Computed values

r2SCAN+rVV10 run on Ba3Hf2ZrO9 (P-3m1) finished: formation enthalpy = -3.71 eV/atom